Computed values

| Compound | Space group | Method | Remark | Formation energy [eV per atom] |
|---|---|---|---|---|
| ScZr₂MgN | No. 123 | SG4 | - | -0.82 |
| Mg₂BeHg₃Se₃Te₃ | No. 8 | WC | doubtful: it includes the strain energy of another functional's geometry | -0.49 |
| In₇As₂Sb₅ | No. 160 | MS-B86bl | doubtful: it includes the strain energy of another functional's geometry | -0.13 |
| MoGeO₂ | No. 166 | WC | doubtful: it includes the strain energy of another functional's geometry | -1.39 |
| Zr₆CuIn | No. 200 | PET-MAD-S 1.6 (machine-learned potential) | - | -0.13 |
| MgPbSSe | C2/m | hybrid DFT (HSE06) | - | -0.98 |
| Co3Al2Ge2 | Immm | r2SCAN+rVV10 | - | -0.26 |
| Zr3IrZnNiAl3 | P-6 | WC | - | -0.71 |
| NbNi₂Al | No. 123 | AM05 | - | -0.45 |
| MgZnSn2P3Sb | P1 | hybrid DFT (HSE06) | - | -0.25 |
| MgCdSi₂Sb₄ | No. 82 | r2SCAN+rVV10 | doubtful: it includes the strain energy of another functional's geometry | -0.02 |
| Na₂PdF₃Br | No. 38 | hybrid DFT (HSE06) | doubtful: it includes the strain energy of another functional's geometry | -1.93 |
| Pd₅Tl | No. 65 | DFT (r2SCAN) | - | -0.17 |
| KSnO₃ | No. 99 | DFT (r2SCAN) | - | -1.31 |
| Ba₃Zr₂PbO₉ | No. 164 | MACE-MPA-0 (machine-learned potential) | - | -2.87 |
| Pt₂NiRu₅ | No. 139 | r2SCAN+rVV10 | - | 0.13 |